intermetallic CaMgIn (space group I4/mmm, No. 139) by r2SCAN → near-Fermi-level density of states (DOS, window half-width ≈ 0.2 eV) 0.628 states/eV per atom, intraband plasma frequency ω<sub>p</sub> (isotropic average) 4.448 eV, bare in-plane plasma frequency ω<sub>p</sub>,ab 4.872 eV, Drude plasma energy ħω_p along the c axis 3.445 eV, ρ<sub>0λ</sub> averaged over transport directions 15.79 10⁻¹⁶ Ω m², product of resistivity and electron mean free path in the ab plane 13.32 10⁻¹⁶ Ω m²